At the DD-r²SCAN level, a N interstitial defect in monoclinic ZrO2 (net spin moment: 0 μB for charge +1, 1 μB for charge 0, metastable defect configuration for charge +1) (remark: a lower electronic state was found; one charge is never the lowest (negative U); from an extrapolated curve; such values missed their lab check) shows a lattice relaxation energy in charge state 0, starting from the relaxed structure of charge state +1 of 4.43 eV.

At the r²SCAN level, an As vacancy defect neighboring a H interstitial defect in zinc-blende GaAs (total magnetic moment 1 μB for q = +1 and 0 μB for q = 0) (remark: one charge is never the lowest (negative U); such values missed their lab check) shows a lattice relaxation energy in charge state 0, starting from the relaxed structure of charge state +1 of 0.70 eV.

According to DD-r²SCAN, Al-site Ga neighboring a H interstitial defect in alpha-Al2O3 (net spin moment: 0 μB for charge +1, 1 μB for charge 0, metastable defect configuration for charge +1) (remark: one charge is never the lowest (negative U); such values missed their lab check) has a lattice relaxation energy in charge state +1, starting from the relaxed structure of charge state 0 of 4.69 eV.

According to HISS, Hf-site Lu neighboring an O vacancy defect in m-HfO2 (3-fold Hf-coordinated O site, mean distance 2.08 Å, total magnetic moment 0 μB for q = -1 and 1 μB for q = -2) (remark: the pair isn't bound at some charges; such values missed their lab check) has a lattice relaxation energy in charge state -1, starting from the relaxed structure of charge state -2 of 0.89 eV, a S (q = -1, from the q = -2 geometry) of 21, an effective phonon energy ħΩ in charge state -1, along the -1/-2 configuration coordinate of 34 meV and an effective phonon energy ħΩ in charge state -2, along the -1/-2 configuration coordinate of 32 meV.

At the HSE06 level, C-site B neighboring a C vacancy defect in 4H-SiC (C(k) and C(k) sites, total magnetization 0 μ_B (q = +1) and 1 μ_B (q = 0)) (remark: such values missed their lab check) shows a lattice relaxation energy in charge state +1, starting from the relaxed structure of charge state 0 of 0.66 eV, a S (q = +1, from the q = 0 geometry) of 15, an effective phonon energy ħΩ in charge state +1, along the +1/0 configuration coordinate of 39 meV, a lattice relaxation energy in charge state 0, starting from the relaxed structure of charge state +1 of 0.58 eV, a S (q = 0, from the q = +1 geometry) of 14 and an effective phonon energy ħΩ in charge state 0, along the +1/0 configuration coordinate of 37 meV.

According to DD-r²SCAN, Si-site P neighboring an O interstitial in alpha-quartz SiO2 (net spin moment: 0 μB for charge +1, 1 μB for charge 0, metastable defect configuration for charge 0) (remark: a lower electronic state was found; such values missed their lab check) has a lattice relaxation energy in charge state +1, starting from the relaxed structure of charge state 0 of 4.54 eV and a lattice relaxation energy in charge state 0, starting from the relaxed structure of charge state +1 of 5.75 eV.

At the HISS level, Al-site P in wurtzite AlN (total magnetic moment 0 μB for q = +2 and 1 μB for q = +1) (remark: one charge is never the lowest (negative U); such values missed their lab check) shows a lattice relaxation energy in charge state +2, starting from the relaxed structure of charge state +1 of 2.08 eV, a S (q = +2, from the q = +1 geometry) of 30, an effective phonon energy ħΩ in charge state +2, along the +2/+1 configuration coordinate of 67 meV, an effective phonon energy ħΩ in charge state +1, along the +2/+1 configuration coordinate of 62 meV and a spectral width of the emission at T = 0 K (h⁺ capture, initial q = +1) of 0.89 eV.